PET-MAD-S 1.6 (machine-learned potential) run on monoclinic ordered Ga0.25Al0.75N in #6, -1% uniaxial strain along [100] finished: energy relative to the unstrained structure = 1.109 meV per atom, longitudinal stress in uniaxial tension (+) or compression (−) = -3.307 GPa